Calculated properties

1. layered alpha-AlLiO2, -1.2% biaxial strain in the (0001) plane: DFT-PBEsol strain energy 4.006 meV atom⁻¹, average in-plane stress (σxx + σyy)/2 (tensile > 0) -6.255 GPa